First-principles data

* Li4CuNBr2 (Immm): PET-OMAD-S (machine-learned potential) lowest optical phonon at the zone centre (negative if imaginary) 77.28 cm⁻¹
* Ni2Pt7 (No. 162): PET-OMat-S (machine-learned potential) lowest optical phonon at the zone centre (negative if imaginary) 59.54 cm⁻¹
* Al4PtRu3 (No. 166): PET-MAD-S 1.6 (machine-learned potential) lowest optical phonon at the zone centre (negative if imaginary) 125.6 cm⁻¹
* Sr2Mg6Zn3 (P-62m): PBEsol lowest optical phonon at the zone centre (negative if imaginary) 74.47 cm⁻¹
* Cu4NiRh (No. 123): LDA lowest optical phonon at the zone centre (negative if imaginary) 94.81 cm⁻¹
* RhPtLaGe2 (No. 129): MACE-MPA-0 (machine-learned potential) lowest optical phonon at the zone centre (negative if imaginary) 57.98 cm⁻¹
* Ti3Mo2Pt (Cmmm): PBEsol lowest optical phonon at the zone centre (negative if imaginary) 99.01 cm⁻¹
* Zn3AuPt2 (No. 123): PBEsol lowest optical phonon at the zone centre (negative if imaginary) 48.01 cm⁻¹
* IrCo2Ag (R-3m): PBEsol lowest optical phonon at the zone centre (negative if imaginary) 40.62 cm⁻¹
* MgVCo2 (P4/mmm): PET-OMat-S (machine-learned potential) lowest optical phonon at the zone centre (negative if imaginary) 152.0 cm⁻¹
* In5As4Sb (Imm2): PET-OMAD-S (machine-learned potential) lowest optical phonon at the zone centre (negative if imaginary) 38.90 cm⁻¹
* ordered Cd0.2Hg0.4Zn0.4Te (No. 160): PBEsol lowest optical phonon at the zone centre (negative if imaginary) 18.41 cm⁻¹
* Al4Cu2Co (No. 8): MACE-MPA-0 (machine-learned potential) lowest optical phonon at the zone centre (negative if imaginary) 89.36 cm⁻¹
* Pd6Cu2Ge (C2/m): PBEsol lowest optical phonon at the zone centre (negative if imaginary) 57.23 cm⁻¹
* RhNb4Ta3 (No. 123): PBEsol lowest optical phonon at the zone centre (negative if imaginary) 51.33 cm⁻¹
* Cu2NbZr3 (No. 123): PBEsol lowest optical phonon at the zone centre (negative if imaginary) 79.28 cm⁻¹